First-principles data

Q: What does DD-PBE0 on HSE06 geometries give for a Zn–F defect pair (Zn_{Si}–F_{i}) in diamond cubic Si (charge 0, spin 1/2, about Cs symmetry, nucleus: Si with 4 Si at 2.35 to 2.36 Å, 3.68 Å from the atom with the most spin)?
A: The N↑ − N↓ in the atom's Voronoi cell is 0.042 electrons.